DFT results

HSE06 on r2SCAN+rVV10 geometries run on Sc-substituted polar orthorhombic HfO2 with Sc on 12.5% of cation sites and 3.12% of the O sites vacant to compensate it, (001) layer under equibiaxial strain of -2%, one Hf28Sc4O62 special quasi-random cell, domain-wall-free polarization reversal through the tetragonal phase (remark: not checked against measurements; the tetragonal structure is distorted) finished: energy barrier to polarisation reversal, ΔEb = 50.0 meV per formula unit